First-principles data

C3H20N4S10 (Fmm2), under 0.5 GPa | r²SCAN+D3(BJ) | lowest optical phonon at the zone centre (negative if imaginary): 20.79 cm⁻¹
AgGa2PSe2 (I-4m2), -0.5% biaxial strain in the (001) plane | mBJ | calculated band gap: 1.43 eV